Computed values

With DFT (r2SCAN), we obtain for WZnO4 in P21/c, no. 14 an enthalpy of formation of -2.04 eV per atom. Experiment gives WZnO4 (monoclinic, P2/c) a formation enthalpy of -1230.9 kJ/mol (298 K).

With DFT (r2SCAN), we obtain for CaPdSn2 in P21/m an enthalpy of formation of -0.65 eV per atom.

Calculations on Ag2TlSbCl6 in R-3, no. 148 with r2SCAN+rVV10 yield an enthalpy of formation of -0.90 eV per atom.

With r2SCAN+rVV10, we obtain for VRa4N4 in P-1, no. 2 an enthalpy of formation of -0.92 eV per atom.

With DFT (r2SCAN), we obtain for CsH2F3 in P212121 an enthalpy of formation of -2.20 eV per atom.

With DFT (r2SCAN), we obtain for PuP2O7 in Pa-3, no. 205 an enthalpy of formation of -2.73 eV per atom.

With r2SCAN+rVV10, we obtain for HfKCsSe3 in C2/c, no. 15 an enthalpy of formation of -1.57 eV per atom.

With DFT (r2SCAN), we obtain for ZnHf4C2S in P-6m2, no. 187 an enthalpy of formation of -1.05 eV per atom.